| Formula | Space group | Functional | Lowest optical phonon at the zone centre (negative if imaginary) [cm⁻¹] |
|---|---|---|---|
| Fe<sub>7</sub>PdPt<sub>4</sub> | No. 2 | PET-OMat-S (machine-learned potential) | 77.34 |